We ran r²SCAN+rVV10 on orthorhombic GeS in Pnma, #62 (T = 600 K) and found that its frequency below which heat is carried (50%) is 60 cm-1 and its frequency below which heat is carried (90%) is 126 cm-1.
When Cu3 Sb4 Tb3 in I-43d, #220 (T = 300 K) is calculated with r2SCAN, the frequency below which heat is carried (50%) is 40 cm-1 and the frequency below which heat is carried (90%) is 112 cm-1.
We ran r2SCAN on Ge1 Mn1 Rh1 Ti1 in F-43m, #216 (T = 300 K) and found that its frequency below which heat is carried (50%) is 116 cm-1 and its frequency below which heat is carried (90%) is 238 cm-1.
We ran r²SCAN+rVV10 on B1 Ba2 Cl17 Zr6 in I4/m, #87 (T = 300 K) and found that its frequency below which heat is carried (50%) is 27 cm-1 and its frequency below which heat is carried (90%) is 191 cm-1.
We ran r²SCAN+rVV10 on Cu3 Se2 Ta1 Te2 in Cmm2, #35 (T = 600 K) and found that its frequency below which heat is carried (50%) is 33 cm-1 and its frequency below which heat is carried (90%) is 57 cm-1.
When chalcocyanite (CuSO4) (T = 300 K) is calculated with r2SCAN, the frequency below which heat is carried (50%) is 62 cm-1 and the frequency below which heat is carried (90%) is 209 cm-1.
We ran r2SCAN on Ge4 Ti5 in Pnma, #62 (T = 600 K) and found that its frequency below which heat is carried (50%) is 69 cm-1 and its frequency below which heat is carried (90%) is 160 cm-1.
We ran r2SCAN on B4 Mo1 Y1 in Pbam, #55 (T = 600 K) and found that its frequency below which heat is carried (50%) is 113 cm-1 and its frequency below which heat is carried (90%) is 177 cm-1.
When Fe1 S1 in Cmme, #67 (T = 600 K) is calculated with r²SCAN+rVV10, the frequency below which heat is carried (50%) is 61 cm-1 and the frequency below which heat is carried (90%) is 134 cm-1.
We ran r2SCAN on CuHg2BSe4 in I-4 (at 300 K) and found that its frequency below which heat is carried (50%) is 19 cm-1 and its frequency below which heat is carried (90%) is 90 cm-1.
We ran r2SCAN on Ba8Zr3Sb4O24 in I4/mmm (at 300 K) and found that its frequency below which heat is carried (50%) is 52 cm-1 and its frequency below which heat is carried (90%) is 190 cm-1.
We ran r²SCAN+rVV10 on Cu2 Ge1 S1 Te3 Zn1 in Cm, #8 (T = 300 K) and found that its frequency below which heat is carried (50%) is 35 cm-1 and its frequency below which heat is carried (90%) is 71 cm-1.
When VTe in P4/nmm (at 300 K) is calculated with r²SCAN+rVV10, the frequency below which heat is carried (50%) is 47 cm-1 and the frequency below which heat is carried (90%) is 211 cm-1.
When Bi1 O3 Sc1 in C2/c, #15 (T = 300 K) is calculated with r2SCAN, the frequency below which heat is carried (50%) is 50 cm-1 and the frequency below which heat is carried (90%) is 259 cm-1.
We ran r²SCAN+U on hematite (Fe2O3) (T = 300 K) and found that its frequency below which heat is carried (50%) is 84 cm-1 and its frequency below which heat is carried (90%) is 231 cm-1.
When ZnS in P3m1 (at 600 K) is calculated with r2SCAN, the frequency below which heat is carried (50%) is 62 cm-1 and the frequency below which heat is carried (90%) is 115 cm-1.